First-principles data

SOGGA predicts that melilite-type Ba2CuGe2O7 has a maximum spin magnetic moment on a single atom of 0.607 Bohr magnetons. DFT (r2SCAN) predicts that a vanadium dopant on an Ag site in AgAlO2 (#194) (1 in 8) (remark: doubtful) has a maximum spin magnetic moment on a single atom of 2.349 Bohr magnetons. HSE03 gives CuSbF6 (#148) a maximum spin magnetic moment on a single atom of 0.001 Bohr magnetons. DFT (PBEsol) gives SrReF6 (#148) a maximum spin magnetic moment on a single atom of 2.349 Bohr magnetons. MS0 gives MnCr2TeO8 (Cmmm) (remark: not the ground state) a maximum spin magnetic moment on a single atom of 2.877 Bohr magnetons. DFT (r2SCAN) predicts that the (10-10) surface of Li3CeBi2 (P-3m1) (12.1 Å film) has a maximum spin magnetic moment on a single atom of 1.064 Bohr magnetons. DFT (PBEsol) gives the (11-20) surface of GdCuGe (P63/mmc) (4.2 Å film) a maximum spin magnetic moment on a single atom of 6.959 Bohr magnetons. B3LYP predicts that Cl substituting for O (site 1 of 2) in Na3Ca2TaO6 (Fddd) (1 in 12) (remark: doubtful: differences from other cells or methods may come from unequal k-meshes, smearings or other settings) has a maximum spin magnetic moment on a single atom of 0.436 Bohr magnetons. mTASK predicts that MnS2O6F2 (P-3) has a maximum spin magnetic moment on a single atom of 4.730 Bohr magnetons. DFT (r2SCAN) predicts that a neutral interstitial H atom in Sr4CaS5 (#139) (30-atom cell) (remark: doubtful) has a maximum spin magnetic moment on a single atom of 0.487 Bohr magnetons. DFT (PBEsol) predicts that the Cr2O3 (010) surface (#71) (5.8 Å film) (remark: not the ground state) has a maximum spin magnetic moment on a single atom of 2.885 Bohr magnetons. PBEsol+SOC predicts that the BaMoF6 (11-20) surface (#166) (3.7 Å film) has a maximum spin magnetic moment on a single atom of 1.658 Bohr magnetons.